Calculated properties

W6Nb3Mo3Pt4 [Fmm2] by DFT-r2SCAN (remark: doubtful: it includes the strain energy of another functional's geometry) -> W₃Mo₃Pt₂–W₃Nb₃Pt₂ mixing energy (P4̄m2 endmembers as reference) -1.334 meV per atom